DFT results

| crystal | space group | case | theory | remark | result |
|---|---|---|---|---|---|
| Ta2V2Cr3W5Mo4 | I-42m | - | r2SCAN | doubtful: the reference from which the result counts may be unsound | E_form 0.05 eV per atom |
| Ca5As4P4 | C2/m | (010) facet, 6.0-Å-thick slab | HISS | - | theoretical electronic band gap 1.96 eV |
| Bi2Fe4O9 | Pbam | Cd substituting for Bi, 1 in 4 | SOGGA | not the ground state; doubtful: the moment doesn't fit the electron count, so bands are partly filled on this k-mesh | total magnetization of the cell 26.79 μ_B; max. atomic spin moment ms 3.660 μ_B |
| Y4ScAs5 | I4/m | Ca substituting for Sc, 1 in 4 | BEEF-vdW | doubtful: it includes the strain energy of another functional's geometry | substitutional energy 0.48 eV |
| AlGaS2F2 | Pm | - | HSE06+D3 | - | average volume per atom 19.4 Å3/atom |
| AuTeH | P-1 | bismuth replacing tellurium, 1 out of 12 | rVV10 | - | substitutional energy 0.50 eV |
| MgCd2S2Se | Cm | - | HSE06 | - | average volume per atom 25.7 Å3/atom |
| ScBiSe | P4/nmm | neutral bismuth-on-selenium antisite, 24-atom host supercell | r2SCAN | - | average outward relaxation of the first-neighbor shell around the defect 0.053 Å; maximum host-atom displacement Δr_max 0.076 Å |
| La2Si2O7 | C2/m | - | PBEsol | - | theoretical electronic band gap 4.58 eV |
| LaRhSn3 | I4mm | (100) facet, 9.5-Å-thick slab | PBEsol | - | surface energy σ 0.88 J m-2 |
| HfRhAs | Pnma | neutral B interstitial, 24-atom cell | r2SCAN+D3(BJ) | - | density of states N(E) averaged over approximately EF ± 0.4 eV 0.341 states/eV per atom |
| ScAs3S6 | P21/m | chlorine replacing sulfur (site 2 of 6), 1 out of 24 | MACE-MPA-0+D3(BJ) (machine-learned potential) | - | substitutional energy -0.37 eV |